DFT results

crystal  case  method  remark  result
4H-silicon carbide  B at the C position, 4H structure, k site of the C sublattice, charge-neutral defect, 1 unpaired spin  HSE06  rough, as its electronic state depends on the k-points  minimum boron–silicon separation r_min 1.92 angstrom; boron–silicon separation for the 2nd to 3rd closest neighbouring silicon atoms 1.94 angstrom; interatomic distance r(B–Si) to the 4th closest Si atom 1.96 angstrom
zinc-blende GeSi  interstitial B atom, modeled as ordered, charge state q = +1  HSE06  from a small supercell, whose images affect the defect strongly  minimum boron–silicon separation r_min 2.01 angstrom; radial force constant of the shortest B–Si pair 8.8 eV/Å²; minimum boron–germanium separation r_min 2.14 angstrom; radial force constant of the shortest B–Ge pair 6.5 eV/Å²; d(B–Ge) for the 2nd–4th nearest Ge atoms 2.34 angstrom; k_stretch(B–Ge) for the 2nd–4th closest Ge atoms to B 2.0 eV/Å²
Si (silicon)  interstitial B atom, charge state +1  PBEsol  from a small supercell, whose images affect the defect strongly  minimum boron–silicon separation r_min 2.05 angstrom; radial force constant of the shortest B–Si pair 6.9 eV/Å²; 2nd shortest B-Si interatomic distance around B 2.10 angstrom; k_stretch(B–Si) for the 2nd closest Si atom to B 5.8 eV/Å²; distance from B to each of its 3rd to 5th closest Si neighbors 2.21 angstrom; B–Si bond-stretching force constant k (3rd–5th closest Si atoms) 2.8 eV/Å²